Simulation summary

compound & space group & method & calculated widest gap near the Fermi level [eV] & calculated gap between filled and empty levels [eV] \\
\hline
half-Heusler RhHfAs & #216 & WC & 0.265 & 0.265 \\